Calculations on a Zn atom (bonded to 4 O; 3.31 Å from the defect) at interstitial H (charge +1; as a hydroxyl; nearest metals Zn at 2.5 Å, Zn at 2.5 Å, In at 2.7 Å, Ga at 3.0 Å and Ga at 3.0 Å) in amorphous InGaZnO$_4$ generated with a cooling rate of 270 K/ps with r2SCAN (remark: not checked against measurements; a learned potential made the glass; without the cell's charged background, about 0.2 eV higher per unit of positive charge; with the core hole its sign may differ) yield an initial-state Zn 1s binding-energy shift (relative to its element's mean in the defect-free film) of -0.01 eV and an initial-state Zn 1s binding-energy shift (relative to the same atom without the defect) of 0.10 eV.